r2SCAN+rVV10 predicts that CuInS₂(101) deposited on YCuS₂(100) has an ideal work of separation of 0.895 J/m2, a smallest cross-interface atomic separation of 2.47 Å and an interface dipole potential of 0.399 eV.